GAM run on orthorhombic Zr5Ge3 (No. 69), substitutional antimony on the germanium site (9-fold site), substitution level 1/12 (remark: doubtful: it includes the strain energy of another functional's geometry) finished: substitutional energy = 0.75 eV
DFT (PBEsol) run on cubic CdNi4Pr (No. 216), substitutional indium on the cadmium site, substitution level 1/4 finished: substitutional energy = -0.25 eV
SevenNet-0 (machine-learned potential) run on monoclinic ordered Hf0.125Ti0.875N (No. 12), substitutional zirconium on the titanium site (site 4 of 4), substitution level 1/21 finished: substitutional energy = 0.42 eV
r2SCAN meta-GGA run on monoclinic Al5Ga3N7As (No. 8), substitutional magnesium on the gallium site (site 1 of 3), substitution level 1/6 finished: substitutional energy = -0.84 eV